Simulation summary

a-SiO2 terminated by OH at an areal density of 4.1 nm⁻², band of the twist of CH2 bonded to C and N (mixed with the rock of CH3 bonded to C; the lower in wavenumber of 2 such; one mode per cell) at the reacting site before the step (O)2Hf(NEtMe)2* + H2O → (O)2Hf(NEtMe)(OH)* + HNEtMe (earlier: Hf(NEtMe)4 binds at O-H and loses NEtMe as HNEtMe, then the grafted group loses NEtMe as HNEtMe to another O-H), 1.5 nm² per periodic cell
functional: r2SCAN+rVV10
remark: one small patch, and a learned potential made the glass
band composition (share of the assigned motion): 75 %

interstitial oxygen near the interface between amorphous HfO2 and the underlying amorphous InGaZnO4, interface #2, 5.9 Å into a-InGaZnO4, bonds: In ×1, O ×1, Zn ×1 for charge 0 and Ga ×1, In ×1, Zn ×1 for charge -2
functional: TASK
remark: one site in one model; a metastable level in HSE06; its depth differs with its charge; the same calculation in HSE06 missed its lab check
Et − Ev (0/-1), a-InGaZnO4: 1.06 eV

Hf0.5Zr0.5O2/SiO2/Si(001), O atom (bonded to 3 Zr at 2.07 to 2.38 Å and 1 Hf at 2.15 Å; 2.4 Å from the defect's centre; 2.7 Å into the amorphous Hf0.5Zr0.5O2 from the SiO2/Hf0.5Zr0.5O2 interface nearest the channel's lower face) at an O vacancy (charge 0; 0.9 Å into the amorphous Hf0.5Zr0.5O2 from the SiO2/Hf0.5Zr0.5O2 interface nearest the channel's lower face) in a stack
functional: HSE06 hybrid DFT
remark: one small model of the interface
ground-state O partial charge from intrinsic atomic orbitals: -0.79 e

baddeleyite (zirconia), magnesium–yttrium complex (Mg_Zr–Y_Zr), charge 0, spin 1/2, about C1 symmetry, nucleus: O with 3 Zr at 2.06 to 2.16 Å, 3.33 Å from the atom with the most spin
functional: PBEsol on HSE06 geometries
isotropic hyperfine parameter a for ¹⁷O: -10.9 MHz
¹⁷O anisotropic hfi parameter (A∥ − a)/2: -16.1 MHz
¹⁷O nuclear quadrupole coupling e²Qq/h: 0.96 MHz
N↑ − N↓ in the atom's Voronoi cell: 0.102 electrons

Hf0.5Zr0.5O2, tetragonal, S.G. P42/nmc, cation sites 3.12% Mg and 6.25% Ta, unstressed, disorder represented by a single Zr15Hf14Ta2MgO64 quasirandom cell
functional: r2SCAN+rVV10
remark: the tetragonal cell is distorted, and is tetragonal only on average; the atoms moved further after the cell was relaxed, which leaves some stress
average Born effective charge of Ta: 6.30 e
average Born effective charge of Hf: 5.29 e
average Born effective charge of Zr: 5.37 e
average Born effective charge of Mg: 2.31 e
average Born effective charge of O: -2.65 e

solid Zr(C5H9N2)4 (C5H9N2 has SMILES CC(=N)C=C(C)[NH-]), molecular crystal, space group P21/c, 8 formula units per primitive cell
functional: rev-vdW-DF2
ρ: 1.394 g/cm^3
cell edge length parallel to the unique axis: 8.210 Å

diffusion of molybdenum in bulk copper
functional: r2SCAN meta-GGA
remark: this method missed its lab check
Q (formation + migration): 1.97 eV

rhombohedral bismuth selenide (space group R-3m, #166), gold interstitial
functional: DD-RSH-CAM
remark: a lower state may be missing; a further charge may be stable; this method missed its lab check
max. stable charge state q: 1 e
lowest stable charge state: 0.00 e

aluminum nitride, silver substitutional on aluminum, charge +1, spin 3/2, about C3v symmetry, nucleus: Al with 4 N at 1.87 to 1.90 Å, 3.13 Å from the atom with the most spin, mean of 3 alike
functional: PBEsol on HSE06 geometries
remark: the isotropic part lacks core polarization
²⁷Al Fermi contact coupling A_iso: -3.35 MHz
b(²⁷Al) = (A∥ − A_iso)/2: 0.50 MHz

hydroxylated m-HfO2(001) slab with 7.6 bridge-bonded OH per nm² of surface, F atom (bonded to B; accepting an H bond from O; one of 2 alike) of intact adsorbed BF3, coverage 0.95 × 10¹⁴ cm⁻²
functional: r2SCAN ΔSCF on r2SCAN+rVV10 geometries
remark: not checked against measurements
F 1s XPS chemical shift referenced to the F atom bonded to B in the free BF3 molecule: -3.59 eV
initial-state contribution to the F 1s core-level shift relative to F bonded to B in gas-phase BF3: -1.83 eV
final-state relaxation contribution to the F 1s chemical shift from fluorine bonded to boron in the free BF3 molecule: -1.76 eV

cubic aluminum (space group Fm-3m, #225), atomic chlorine adsorbed on the (111) surface, unreconstructed, with the B step (close-packed, with a triangular microfacet), on the vicinal (332) surface with terraces 13.1 Å wide, one Cl per 8.5 Å of step, with Cl at the step, bonded to 1 Al of the terrace and 1 Al of the step's edge
functional: DFT (PBEsol)
Δz above the unrelaxed step-edge atoms: 0.44 Å
in-plane offset Δx from the unrelaxed step edge in the step-down direction: 2.51 Å
minimum Cl-Al distance: 2.42 Å

O interstitial close to the Si(001)/HfO2 interface, d = 0.6 Å into Si, interface 2, lower Si (001)/HfO2, q = +2: bonded to 2 Si, q = 0: bonded to 2 Si
functional: TASK
remark: one site in one model; the same calculation in HSE06 missed its lab check
effective correlation energy U_eff at charge state +1: -1.54 eV